Simulation summary

## anatase TiO2 with 1 Gd for Ti and 1 Ta for Ti in 8 formula units, lowest arrangement found, stress-free, space group P1, the ideal anatase cell's axes a ≤ b
PBEsol on r²SCAN+rVV10 geometries results
remark: not checked against measurements
mean Born effective charge Z*aa of Ti: 6.24 e
average Born effective charge of Ti along the b axis: 6.16 e
mean Born effective charge Z*cc of Ti: 5.22 e
mean Born effective charge Z*aa of Gd: 3.85 e
average Born effective charge of Gd along the b axis: 4.17 e
mean Born effective charge Z*cc of Gd: 4.36 e

## Sn-doped rutile TiO2 (1 Sn replacing Ti in 8 formula units), coherent (110) epitaxy on MoO2, film symmetry Cm, indexed on the ideal rutile cell with a ≤ b
PBEsol on r²SCAN+rVV10 geometries results
remark: not checked against measurements
mean Born effective charge Z*aa of Ti: 5.36 e
average Born effective charge of Ti along the b axis: 5.36 e
mean Born effective charge Z*cc of Ti: 7.09 e
mean Born effective charge Z*aa of Sn: 4.58 e
average Born effective charge of Sn along the b axis: 4.58 e
mean Born effective charge Z*cc of Sn: 5.02 e

## rutile TiO2, (101) film strained 25% of the way to the lattice of MoO2, space group P1, the ideal rutile cell's axes
PBEsol on r²SCAN+rVV10 geometries results
remark: not checked against measurements; its symmetry isn't settled
mean Born effective charge Z*aa of Ti: 6.05 e
average Born effective charge of Ti along the b axis: 6.17 e
mean Born effective charge Z*cc of Ti: 7.64 e
mean Born effective charge Z*aa of O: -3.03 e
average Born effective charge of O along the b axis: -3.09 e
mean Born effective charge Z*cc of O: -3.82 e

## anatase cell of 16 TiO2 units in which dysprosium replaces 2 of the titanium atoms and 1 oxygen atom is missing, lowest-energy configuration found, zero stress, space group P1, axes of the ideal anatase cell with a ≤ b
PBEsol on r²SCAN+rVV10 geometries results
remark: not checked against measurements; the anatase cell is probably only metastable
mean Born effective charge Z*aa of Ti: 6.22 e
average Born effective charge of Ti along the b axis: 5.84 e
mean Born effective charge Z*cc of Ti: 5.35 e
mean Born effective charge Z*aa of Dy: 4.29 e
average Born effective charge of Dy along the b axis: 3.92 e
mean Born effective charge Z*cc of Dy: 4.41 e

## rutile TiO2, (001)-oriented film under +2% epitaxial strain, I-4 symmetry, axes of the ideal rutile cell, a ≤ b
PBEsol on r²SCAN+rVV10 geometries results
remark: not checked against measurements; its symmetry isn't settled
mean Born effective charge Z*aa of Ti: 5.80 e
average Born effective charge of Ti along the b axis: 5.80 e
mean Born effective charge Z*cc of Ti: 7.58 e
mean Born effective charge Z*aa of O: -2.90 e
average Born effective charge of O along the b axis: -2.90 e
mean Born effective charge Z*cc of O: -3.79 e

## anatase TiO2 with 2 Al for Ti and 1 O vacancy in 12 formula units, lowest arrangement found, stress-free, space group C2/m, the ideal anatase cell's axes a ≤ b
PBEsol on r²SCAN+rVV10 geometries results
remark: not checked against measurements
mean Born effective charge Z*aa of Ti: 5.92 e
average Born effective charge of Ti along the b axis: 5.73 e
mean Born effective charge Z*cc of Ti: 5.47 e
mean Born effective charge Z*aa of Al: 3.85 e
average Born effective charge of Al along the b axis: 2.82 e
mean Born effective charge Z*cc of Al: 3.45 e

## perovskite-type SrTiO3 in which lanthanum replaces 3 of the strontium atoms and aluminum replaces 3 of the titanium atoms in 8 formula units, stress-free P1 structure, one SQS configuration, axes of the pseudocubic cell with a ≤ b ≤ c
PBEsol on r²SCAN+rVV10 geometries results
remark: not checked against measurements
mean Born effective charge Z*aa of Ti: 6.53 e
average Born effective charge of Ti along the b axis: 6.71 e
mean Born effective charge Z*cc of Ti: 5.99 e
mean Born effective charge Z*aa of Al: 3.27 e
average Born effective charge of Al along the b axis: 3.25 e
mean Born effective charge Z*cc of Al: 3.89 e

## TiO2 in the rutile structure with Ti partially replaced by Al and Ta (2 and 2, respectively, in 8 formula units), lowest arrangement found, stress-free, space group Imma, the ideal rutile cell's axes a ≤ b
PBEsol on r²SCAN+rVV10 geometries results
remark: not checked against measurements
mean Born effective charge Z*aa of Ti: 5.20 e
average Born effective charge of Ti along the b axis: 5.20 e
mean Born effective charge Z*cc of Ti: 7.36 e
mean Born effective charge Z*aa of Al: 3.52 e
average Born effective charge of Al along the b axis: 3.52 e
mean Born effective charge Z*cc of Al: 3.80 e

## anatase cell of 8 TiO2 units in which scandium replaces 2 of the titanium atoms and 1 oxygen atom is missing, lowest-energy configuration found, zero stress, space group P1, axes of the ideal anatase cell with a ≤ b
PBEsol on r²SCAN+rVV10 geometries results
remark: not checked against measurements; the anatase cell is probably only metastable; the anatase cell is partly reconstructed
mean Born effective charge Z*aa of Ti: 5.15 e
average Born effective charge of Ti along the b axis: 4.82 e
mean Born effective charge Z*cc of Ti: 5.00 e
mean Born effective charge Z*aa of Sc: 4.36 e
average Born effective charge of Sc along the b axis: 4.11 e
mean Born effective charge Z*cc of Sc: 4.52 e

## rutile TiO2 with 1 Sc for Ti and 1 Ta for Ti in 16 formula units, lowest arrangement found, stress-free, space group Fmm2, the ideal rutile cell's axes a ≤ b
PBEsol on r²SCAN+rVV10 geometries results
remark: not checked against measurements; its symmetry isn't settled
mean Born effective charge Z*aa of Ti: 6.18 e
average Born effective charge of Ti along the b axis: 6.18 e
mean Born effective charge Z*cc of Ti: 7.51 e
mean Born effective charge Z*aa of Ta: 7.67 e
average Born effective charge of Ta along the b axis: 7.67 e
mean Born effective charge Z*cc of Ta: 8.12 e

## Ge-doped rutile TiO2 (1 Ge replacing Ti in 8 formula units), (001)-oriented film under 0% epitaxial strain, C2/m symmetry, axes of the ideal rutile cell, a ≤ b
PBEsol on r²SCAN+rVV10 geometries results
remark: not checked against measurements
mean Born effective charge Z*aa of Ti: 6.06 e
average Born effective charge of Ti along the b axis: 6.06 e
mean Born effective charge Z*cc of Ti: 7.37 e
mean Born effective charge Z*aa of Ge: 4.86 e
average Born effective charge of Ge along the b axis: 4.86 e
mean Born effective charge Z*cc of Ge: 5.39 e

## superlattice of alternating (111) layers of perovskite SrTiO3 and CaTiO3, alternating layers 2 and 2 cation planes thick, no external stress, P1 structure, pseudocubic setting with a ≤ b ≤ c
PBEsol on r²SCAN+rVV10 geometries results
remark: not checked against measurements
mean Born effective charge Z*aa of Ti: 7.14 e
average Born effective charge of Ti along the b axis: 7.10 e
mean Born effective charge Z*cc of Ti: 7.09 e
mean Born effective charge Z*aa of O: -3.20 e
average Born effective charge of O along the b axis: -3.20 e
mean Born effective charge Z*cc of O: -3.20 e